PET-OMAD-S (machine-learned potential) predicts that ordered Mg0.5Zn0.5Sc (P4/mmm) has an E_f of -0.21 eV/atom.

PET-OMat-S+D3(BJ) (machine-learned potential) predicts that Al5GeIn2Sb6 (P1) (two dopants in close proximity) has an energy of the pair relative to the two isolated defects of 0.309 eV.

DFT-HSE06 gives H on the O site (H_{O}) (site 1 of 2) in BaO6Sr5 (C2/m) (1/18 substitution) a theoretical largest Eg near the Fermi energy of 4.296 eV and a theoretical energy of the lowest unoccupied state relative to the highest occupied state of 0.000 eV.

mTASK gives Cl on the O site (Cl_{O}) in Ca3OZn (R-3m) (1/7 substitution) an electronic density of states near the Fermi level (within about 0.4 eV) of 0.437 states/eV per atom.

DFT-PBEsol predicts that SnTi2Zn (I4/mmm) has an electronic density of states near the Fermi level (within about 0.4 eV) of 0.791 states/eV per atom.

MS-PBEl predicts that the neutral Sn self-interstitial (Sn_{i}) in Ge5Se3SnTe3 (Cm) (36-atom supercell, referenced to the pure elements) (remark: doubtful: it includes the strain energy of another functional's geometry) has a defect formation energy of 1.56 eV.

optB88-vdW gives Ag3Mg4Sn (R-3m) an electronic density of states near the Fermi level (within about 0.4 eV) of 0.283 states/eV per atom.

r2SCAN+rVV10 gives a neutral Pb monovacancy (V_{Pb}) in CdPb2Te3 (Immm) (30-atom supercell, referenced to the pure elements) (remark: doubtful: it includes the strain energy of another functional's geometry) a defect formation energy of 1.96 eV.

DFT-PBEsol gives C6MoTi5 (C2/m) an electronic density of states near the Fermi level (within about 0.4 eV) of 0.284 states/eV per atom.

DFT-PBEsol gives Cd4MgS3Se2 (R3m) (remark: without LO-TO splitting) a highest optical phonon frequency at Γ of 355 cm-1.

DFT-PBEsol predicts that a (001)-oriented surface of GeO6Ti2 (C2/c) (d_slab = 10.1 Å) has an electron affinity χ of 4.56 eV.

DFT-PBEsol predicts that Ge2Hf2Mo (P4/mbm) has an E_f of -0.68 eV/atom.

DFT (LDA) gives a (11-20)-oriented surface of F6IrK (R-3m) (d_slab = 7.6 Å) (remark: doubtful: it includes the strain energy of another functional's geometry) a surface energy of 0.24 J/m².

DFT-HSE06 gives the (11-20) surface of Pt2AuCu (P63/mmc) (6.9 Å film) (remark: doubtful) a workfunction of 4.80 eV.

DFT-HSE06 gives a neutral Rb monovacancy (V_{Rb}) in Br2GeIRb (P2_1/m) (30 atoms per supercell) a theoretical largest Eg near the Fermi energy of 2.101 eV, a theoretical energy of the lowest unoccupied state relative to the highest occupied state of 0.764 eV, a net magnetic moment of the simulation cell (spin only) of 1 μB and a largest local spin magnetic moment μ_spin of 0.162 μB.

TM gives a (110)-oriented surface of ordered Hf0.5Zr0.5Ga (I4_1md) (d_slab = 4.1 Å) (remark: doubtful: it includes the strain energy of another functional's geometry) a surface energy of 2.08 J/m².